Simulation summary

La2TiNbGe2 [P-4m2]; DFT-HSE06; computed E_gap: 0.0 eV
BeCs2K2Sb2 [R-3m], in the Cs2K2BeAs2 lattice; RS-DDH; computed direct band gap: 2.329 eV